Within r²SCAN, the (010) face of OsScCa2O6 [P2_1/c, #14] (8.4 Å slab) (remark: not the ground state) is found to have an ionization potential (IP) of 4.9 eV.

The (010) face of SnMgPAs [Cc, #9] (12.7 Å slab) was studied in r²SCAN, where its ionization potential (IP) equals 5.6 eV.

Within MS2, the (010) face of HgPb2O2Cl2 [C2/m, #12] (9.7 Å slab) is found to have an ionization potential (IP) of 5.8 eV.

Within TM, the (001) face of pyrite-type zinc dioxide (7.3 Å slab) is found to have an ionization potential (IP) of 5.1 eV.

A free-standing 2D crystal of Pt3SnS8 [P2/m, #10] (layer count 3) was studied in LDA, where its ionization potential (IP) equals 6.3 eV.

Within r²SCAN, the (100) face of ZnCdSe2 [Pmn2_1, #31] (6.2 Å slab) is found to have an ionization potential (IP) of 6.1 eV.

Within LDA, the (010) surface of Mg2SSe [Pmmn] (21.3 Å film) is found to have an ionization potential (IP) of 5.0 eV.

The (010) face of CuPS [Pnma, #62] (5.3 Å slab) was studied in r²SCAN, where its ionization potential (IP) equals 5.1 eV.